r2SCAN+rVV10 run on isolated Pt adatom on Cu(100) finished: adatom–Cu bond length (shortest) at the lowest-barrier diffusion transition state = 2.33 Å, adatom z coordinate at the saddle point of the easiest hop, with the clean surface's topmost atom at z = 0 = 1.76 Å, Bader charge at the saddle point of the lowest-barrier hop = -0.51 e, absolute value of the Hirshfeld-projected spin moment on the adatom, easiest-hop TS = 0.00 μ_B